Simulation summary

With HISS, we obtain for near-interface oxygen vacancy in a-SiO2/a-InGaZnO4, structural model 2 (1.8 Å into the amorphous SiO2 from interface 1, total charge 0, reaction: Si-Si + NH3 → Si-NH2 + H-Si) (remark: one path at one site in one model; may include a change elsewhere in the stack; not checked against measurements) a reaction energy (final less initial state) of -2.54 eV.
Calculations on substitutional Pb on the C site in 3C-carborundum (neutral charge state) with HSE06 (partly with r2SCAN force constants) + T-matrix and Boltzmann transport (remark: the same calculation in r2SCAN missed its lab check) yield a threshold defect concentration (lowering the lattice thermal conductivity at 300 K by 10%) of 1.9e+18 cm⁻³ and a threshold defect concentration (lowering the lattice thermal conductivity at 300 K by 50%) of 3e+19 cm⁻³.
With transition-state theory on optB88-vdW//r2SCAN+rVV10 (no better than guessing on published processes), we obtain for the initial uptake of (ethylcyclopentadienyl)(pyrrolyl)ruthenium with no inhibitor on TiN(111) with a monolayer of O occupying the next N sites and an H:O ratio of 1:3 in that layer, versus amorphous SiO2 with 4.1 OH per nm² (P_prec = 10 Pa) (remark: r2SCAN+rVV10 missed its lab check on sticking probabilities; first steps on ideal surfaces, not a film's selectivity; one patch of a glass that a learned potential made; the limits are for a further step that takes 1 s or no time; the slab has a lower form; this approach missed its lab check on selectivity; uptake on SiO2 is rough; uptake on oxidised TiN may be too high) a lower limit of log10 of the uptake rate on oxidised TiN over that on SiO2 (150 °C) of -5.9, a lower limit of log10 of the uptake rate on oxidised TiN over that on SiO2 (250 °C) of -5.7, a upper limit of log10 of the uptake rate on oxidised TiN over that on SiO2 (150 °C) of 0.0 and a upper limit of log10 of the uptake rate on oxidised TiN over that on SiO2 (250 °C) of -3.3.
With transition-state theory on ωB97M-V//r2SCAN+rVV10, we obtain for the reaction N-H* + Hf(NMe2)4 → N-Hf(NMe2)3* + HNMe2 (Hf(NMe2)4 = tetrakis(dimethylamido)hafnium) on amorphous Si3N4 with surface densities of 4.3 NH2 and 4.3 NH per nm² (surface cell area 1.16 nm², p = 10 Pa) (remark: r2SCAN+rVV10 missed its lab check on sticking probabilities; crowded by its periodic images; its edge-sharing tetrahedra may be unusually reactive; one patch of a glass that a learned potential made; the slab has a lower form) a log10 of the reaction probability per collision (250 °C) of -1.5.